First-principles data

1. In2ON (space group P4/mmm): r²SCAN volume 14 Å³ per atom